Computed values

According to r2SCAN, a Ga atom (bonded to 4 O; 3.44 Å from the defect) at an O vacancy holding one H (charge -1; as H on metal; the missing O was bonded to 2 In and 1 Ga; nearest metals In at 1.4 Å, In at 1.9 Å, Ga at 2.2 Å, In at 3.4 Å and In at 3.4 Å) in amorphous InGaO_x (In/Ga = 2/1) (remark: not checked against measurements; a learned potential made the glass; metals trap two of the electrons, and in HSE06 such forms are almost never as stable as charge +1; without the cell's charged background, about 0.2 eV higher per unit of positive charge; with the core hole its sign may differ) has an initial-state Ga 1s binding-energy shift (relative to its element's mean in the defect-free film) of -0.17 eV and an initial-state Ga 1s binding-energy shift (relative to the same atom without the defect) of -0.01 eV.
At the HSE06 level, interstitial Cl in zinc-blende GaAs (F-43m) (with the pure elements as reservoirs) (remark: a lower state may be missing; not checked against measurements) shows a formation energy with Fermi level in mid gap of 1.99 eV, a most stable charge with Fermi level in mid gap of 1 e, a formation energy with Fermi level at valence band top (charge +1) of 1.31 eV and a formation energy with Fermi level at valence band top (charge -1) of 3.31 eV.
At the HSE06 on r2SCAN+rVV10 geometries level, a freestanding Hf₀.₅Zr₀.₅O₂ membrane with (001) faces and 3 cation layers, derived from the polar oIII polymorph (Pca2_1) (bare faces, alternately stacked Hf and Zr planes, polar direction parallel to c) (remark: not checked against measurements; it may have no barrier to the lower form; only metastable; the k-mesh can miss a band edge) shows an electron affinity (from the bulk band edge, polarization's positive face) of 1.24 eV and an electron affinity (from the bulk band edge, polarization's negative face) of 3.82 eV.
According to transition-state theory on optB88-vdW//r2SCAN+rVV10, the reaction [C4H7O]* + Ru(chd)(CO)3 → [C4H7O]Ru(chd)(CO)2* + CO (Ru(chd)(CO)3 = tricarbonyl(1,3-cyclohexadiene)ruthenium) at a full inhibitor layer of butanal (bound by butanal → C4H7O* + ½ H2; 3.8 per nm²) on bare Ru(0001) slab (A = 1.57 nm², P = 10 Pa) (remark: not checked against measurements; an unconfirmed saddle; with estimated vibrations) has a log10 of the net rate per site in s⁻¹, ignoring competing reactions (150 °C) of -23.5, a log10 of the net rate per site in s⁻¹, ignoring competing reactions (250 °C) of -19.8 and a log10 of the net rate per site in s⁻¹, ignoring competing reactions (350 °C) of -17.2.